Calculated properties

cubic STO by PBE → lowest optical phonon at the zone centre (negative if imaginary) -147.3 cm⁻¹
CdHg3Te4 (P-4m2) by PBEsol → lowest optical phonon at the zone centre (negative if imaginary) 19.58 cm⁻¹
Zn₅S₃Te₂ (R3m) by LDA → lowest optical phonon at the zone centre (negative if imaginary) 33.79 cm⁻¹
GaScO₃ (Cm), constrained to the ScAlO₃ lattice by PBEsol → lowest optical phonon at the zone centre (negative if imaginary) 68.20 cm⁻¹, mean electronic relative permittivity 4.553, long-wavelength refractive index (mean over directions) 2.134
HfSiC2 (P3m1) by PET-OMat-S (machine-learned potential) → lowest optical phonon at the zone centre (negative if imaginary) 38.29 cm⁻¹
Cu₆PtCo (P6̄m2) by PET-OMat-S (machine-learned potential) → lowest optical phonon at the zone centre (negative if imaginary) 91.14 cm⁻¹
Au₂Sc (I4/mmm) by PET-OMat-S (machine-learned potential) → lowest optical phonon at the zone centre (negative if imaginary) 87.66 cm⁻¹
Cu3Au-type Au₃Pd, ε_[001] = +3%, uniaxial by EAM (force field) → lowest optical phonon at the zone centre (negative if imaginary) 77.73 cm⁻¹